compound  symmetry  system  theory  remark  result
MgPd$_6$Au  P4/mmm, tetragonal  -  PET-OMAD-S (machine-learned potential)  without LO-TO splitting  top optical phonon 264 cm⁻¹
TaAl$_3$  Cmmm, orthorhombic  -  optB88-vdW  without LO-TO splitting  top optical phonon 341 cm⁻¹
HfV$_3$C$_4$  C2/m, monoclinic  -  revPBE  -  theoretical band gap 0.00 eV
AgVTe$_2$  R$\bar{3}$m, rhombohedral  -  SCAN  not the ground state  density of states within about 0.2 eV of the Fermi level 0.686 states/eV per atom; mean Fermi velocity 2.155 10⁵ m/s; spin polarisation near the Fermi level 85.61 %; largest spin moment on one atom 2.285 μB
PbGeAs$_2$  P3m1, trigonal  -  PBE+D3(BJ)  -  energy of formation 0.14 eV per atom
MgGeN$_2$  R3m, rhombohedral  +1.6% biaxial strain in the (0001) plane, other dimensions held  MACE-MPA-0+D3(BJ) (machine-learned potential)  -  lowest optical phonon at the zone centre (negative if imaginary) 149.6 cm⁻¹
ordered Sc$_{0.5}$In$_{0.5}$N  R$\bar{3}$m, rhombohedral  -  rev-vdW-DF2  doubtful: it includes the strain energy of another functional's geometry  energy of formation -0.96 eV per atom
Sn$_2$GeSiO$_8$  C2, monoclinic  -  SevenNet-0 (machine-learned potential)  -  energy of formation -1.81 eV per atom